First-principles data

## clean W(110), (cyclopentadienyl)trimethoxohafnium adsorbed, lateral cell area: 1.13 nm²
r2SCAN+rVV10 results
shortest distance from the molecule's Hf to the surface's W: 2.79 Å
shortest distance from the molecule's O to the surface's W: 2.05 Å
elongation of the molecule's most stretched Hf-O bond on adsorption: 14 %
net Bader charge of the adsorbed molecule: -0.52 e